First-principles data

[MACE-MPA-0 (machine-learned potential)] ordered Hg0.6Zn0.4Te (I-4m2, No. 119), (100) facet, thickness t = 4.5 Å: surface energy per unit area = 0.11 J m-2
[PBEsol] IrPt (R-3m, No. 166), (10-11) facet, thickness t = 4.7 Å: density of states within about 0.2 eV of the Fermi energy = 1.439 states/eV per atom
[SevenNet-0 (machine-learned potential)] Ni3Al2 (Fdd2), Co substituting for Ni (site 1 of 2), 1 in 18: substitution energy = 0.28 eV
[r²SCAN+SOC] TiRh2Al3 (P4/mmm), (110) surface, 8.3 Å film: density of states within about 0.2 eV of the Fermi energy = 0.609 states/eV per atom
[HSE06] Zr4NbN4 (I4/m), neutral Zr-on-Nb antisite, 36-atom cell: density of states within about 0.4 eV of the Fermi energy = 0.275 states/eV per atom
[r²SCAN+rVV10] Si2Ta (P3212, No. 153), Ta-site Mo, substitution level 1/9: density of states within about 0.4 eV of the Fermi energy = 0.278 states/eV per atom
[SevenNet-0 (machine-learned potential)] CsP2Ru2 (I4/mmm, No. 139): bulk elastic modulus = 50 GPa
[LDA] InN3ScY (Pmmn, No. 59) (remark: doubtful): hole effective mass (harmonic mean over directions) = 0.555 m_0
[HISS] As2CsNaPt (Cmcm, No. 63), (100) facet, thickness t = 6.8 Å: calculated minimum direct band gap = 1.467 eV
[DD-r²SCANH] ClO2SbSr (Cmcm, No. 63), neutral Sb antisite on the Sr site, 30-atom simulation cell (remark: doubtful): calculated widest gap in the density of states around EF = 2.401 eV
[r²SCAN+SOC] CGe7Si4 (Cm, No. 8), neutral vacant Si site (site 3 of 4), 36-atom simulation cell: density of states within about 0.4 eV of the Fermi energy = 0.143 states/eV per atom
[r²SCAN+D3(BJ)+SOC] Y6Ru5Ag (Immm), (001) surface, 21.5 Å film: calculated energy band gap = 0.00 eV
[PBEsol] Al4Cu4La3 (I-42m, No. 121), Cu-site Co, substitution level 1/12: substitution energy = 0.27 eV
[HSE06] LuNbO4 (C2/m, No. 12), (001) facet, thickness t = 13.5 Å: ionization energy = 8.40 eV
[r2SCAN] AuCo2CuNiPt3 (P-1, No. 2) (remark: doubtful: it includes the strain energy of another functional's geometry): mixing enthalpy with respect to C2/m Co2Pt3NiCu2 and C2/m Co2Pt3NiAu2 = 0.521 meV atom⁻¹
[HSE06] Ti4Zr2Co5Rh (I4/mmm) (remark: doubtful: it includes the strain energy of another functional's geometry): formation energy = -0.23 eV per atom